DFT results

formula  system  method  remark  result
hydroxylated (010) surface of β-Ga₂O₃ with OH densities of 5.8 nm⁻² (terminal) and 5.8 nm⁻² (bridging)  surface Ga atom (bonded to 5 O, and to O of the adsorbate; 1.8 Å below the adsorbate-free surface's top heavy atom) beside the adsorbed product of the step O-GaMe2* + H2O → O-GaMe(OH)* + CH4 (earlier: GaMe3 binds at O-H and loses Me as CH4), surface coverage 0.73 nm⁻²  HSE06 ΔSCF on r2SCAN+rVV10 geometries  its lab check passed, but had no case like this; the product may have lower forms  core-level Ga 2p3/2 binding-energy shift (relative to the substrate's own line) -0.20 eV
bare Ge(100) slab with p(2×2) dimer buckling  Ga atom (in C4H10Ga; bonded to 2 C, and to 2 Ge of the surface) of reacted GaEt3 (split into C4H10Ga (on Ge) and C2H5 (on Ge)), surface coverage 0.78 nm⁻²  PBEsol ΔSCF on r2SCAN+rVV10 geometries  not checked against measurements; other products may be lower  core-level Ga 2p3/2 binding-energy shift (relative to Ga bonded to 3 C in gaseous GaEt3) -1.80 eV